Calculated properties

crystal; space group; case; theory; result
Nb1 O5 Ta1; C2/m, no. 12; [010] axis strained uniaxially by -2%; PBE; "longest Nb–neighbour distance in the first coordination sphere 2.245 Å; mean transverse strain ε_trans 0.455 %"
Mn1 Nb2 Si6; C222, no. 21; +3% (001) biaxial strain; PBE; "longest Nb–neighbour distance in the first coordination sphere 2.809 Å; strain perpendicular to the (001) plane -1.392 %"
As2 Nb3 P2 Ta1; Cm, no. 8; +1.5% (010) biaxial strain; PBEsol; "longest Nb–neighbour distance in the first coordination sphere 2.605 Å; strain perpendicular to the (010) plane -1.376 %"
ordered Ta0.5Nb0.5As; Imm2, no. 44; +0.5% (001) biaxial strain; r²SCAN; "longest Nb–neighbour distance in the first coordination sphere 2.633 Å; strain perpendicular to the (001) plane -0.464 %"
Hf1 N6 Nb3 Ti2; C2/m, no. 12; [001] axis strained uniaxially by -2%; PBEsol; "longest Nb–neighbour distance in the first coordination sphere 2.266 Å; mean transverse strain ε_trans 0.614 %"
ordered Ta0.5Nb0.5N; Pm, no. 6; [100] axis strained uniaxially by -1%; r²SCAN; "longest Nb–neighbour distance in the first coordination sphere 2.184 Å; mean transverse strain ε_trans 0.256 %"
Hf1 Nb2 O8 Zr1; P2/m, no. 10; [001] axis strained uniaxially by -0.8%; PBE; "longest Nb–neighbour distance in the first coordination sphere 2.187 Å; mean transverse strain ε_trans 0.320 %"
TiTa2NbO8; Immm; -; r²SCAN; longest Nb–neighbour distance in the first coordination sphere 2.053 Å
N3 Nb1 Ti1 V1; Imm2, no. 44; [100] axis strained uniaxially by +3%; PBE; "longest Nb–neighbour distance in the first coordination sphere 2.221 Å; mean transverse strain ε_trans -0.819 %"
Ca1 Nb2 O6 Ta1; Amm2, no. 38; -; PBEsol; longest Nb–neighbour distance in the first coordination sphere 2.173 Å
monoclinic aluminum niobate; -; [100] axis strained uniaxially by -1.2%; PBEsol; "longest Nb–neighbour distance in the first coordination sphere 2.301 Å; mean transverse strain ε_trans 0.343 %"
Ti4NbN5; C2/m; +1% uniaxial strain along [100]; PBE; "longest Nb–neighbour distance in the first coordination sphere 2.196 Å; mean transverse strain ε_trans -0.285 %"
C1 N1 Nb1 Ta1; Pm, no. 6; -1% (001) biaxial strain; PBEsol; "longest Nb–neighbour distance in the first coordination sphere 2.241 Å; strain perpendicular to the (001) plane 0.606 %"
Nb3VCN3; Pmm2; -2% uniaxial strain along [010]; PBE; "longest Nb–neighbour distance in the first coordination sphere 2.276 Å; mean transverse strain ε_trans 0.478 %"
C1 N2 Nb4 Ta2; C2, no. 5; [001] axis strained uniaxially by +1%; r²SCAN; "longest Nb–neighbour distance in the first coordination sphere 2.181 Å; mean transverse strain ε_trans -0.285 %"
Nb1 Ru2 Si2 Zr1; Pm, no. 6; [100] axis strained uniaxially by -2%; PBE; "longest Nb–neighbour distance in the first coordination sphere 3.407 Å; mean transverse strain ε_trans 0.729 %"
Ge2 Nb1 Si2 W1; Cm, no. 8; +1% (001) biaxial strain; PBEsol; "longest Nb–neighbour distance in the first coordination sphere 2.799 Å; strain perpendicular to the (001) plane -0.640 %"
Nb1 Pt1 Y1 Zn1; Pm, no. 6; -0.5% (001) biaxial strain; PBE; "longest Nb–neighbour distance in the first coordination sphere 3.394 Å; strain perpendicular to the (001) plane 0.610 %"
Nb1 O4 V1; Cmmm, no. 65; +1% (100) biaxial strain; PBE; "longest Nb–neighbour distance in the first coordination sphere 2.022 Å; strain perpendicular to the (100) plane -0.346 %"
Mo1 Nb1 Se4; Cm, no. 8; [100] axis strained uniaxially by +0.75%; r2SCAN+D3(BJ); "longest Nb–neighbour distance in the first coordination sphere 2.593 Å; mean transverse strain ε_trans -0.073 %"
niobium pentoxide; Pmm2, no. 25; +1% (010) biaxial strain; PBEsol; "longest Nb–neighbour distance in the first coordination sphere 2.282 Å; strain perpendicular to the (010) plane -0.628 %"
Nb2 Ta1; Fmmm, no. 69; -0.8% (001) biaxial strain; PBE; "longest Nb–neighbour distance in the first coordination sphere 2.887 Å; strain perpendicular to the (001) plane 1.027 %"
As1 Nb5 P5 Ta1; Cm, no. 8; +2.25% (010) biaxial strain; PBEsol; "longest Nb–neighbour distance in the first coordination sphere 2.629 Å; strain perpendicular to the (010) plane -1.819 %"
Ta3NbC4; Pmm2; +1% uniaxial strain along [001]; PBE; "longest Nb–neighbour distance in the first coordination sphere 2.294 Å; mean transverse strain ε_trans -0.212 %"
Ba2FeNbO6; Amm2; -0.8% biaxial strain in the (001) plane; PBE; "longest Nb–neighbour distance in the first coordination sphere 2.015 Å; strain perpendicular to the (001) plane 0.313 %"
Mo1 Nb1 Ru4 Ti2; Pmmm, no. 47; -2.4% (100) biaxial strain; PBE; "longest Nb–neighbour distance in the first coordination sphere 3.174 Å; strain perpendicular to the (100) plane 2.451 %"
As1 Nb1 P1; Cm, no. 8; pressurized to 12 GPa; PBEsol; "longest Nb–neighbour distance in the first coordination sphere 3.212 Å; relative change in volume ΔV/V_0 -6.679 %"
ordered Ta0.25Nb0.75O2; Cmmm, no. 65; -; r²SCAN; longest Nb–neighbour distance in the first coordination sphere 2.177 Å
NbW4; Fmmm; -2% uniaxial strain along [010]; PBEsol; "longest Nb–neighbour distance in the first coordination sphere 2.818 Å; mean transverse strain ε_trans 0.640 %"
Mo3 Nb1; Cmmm, no. 65; [010] axis strained uniaxially by +1%; r²SCAN; "longest Nb–neighbour distance in the first coordination sphere 2.796 Å; mean transverse strain ε_trans -0.316 %"
NbNi3; Pmmn; -2% biaxial strain in the (001) plane; PBE; "longest Nb–neighbour distance in the first coordination sphere 2.667 Å; strain perpendicular to the (001) plane 1.885 %"
Nb1 O8 Ta1 Y2; C2, no. 5; +1.5% (010) biaxial strain; PBE; "longest Nb–neighbour distance in the first coordination sphere 1.940 Å; strain perpendicular to the (010) plane -1.068 %"